DFT results

* W3HfTa in #107, on the lattice of TaNbW3: r2SCAN room-temperature resistivity 10 μΩ cm